Compound & Space group & Theory & E_form [eV atom⁻¹] \\
\hline
LaNi2SnSi & I4mm & DFT (PBEsol) & -0.7 \\